MgAl2GeO6 (#146)
functional: r2SCAN
cell volume per atom: 9.0 Å³/atom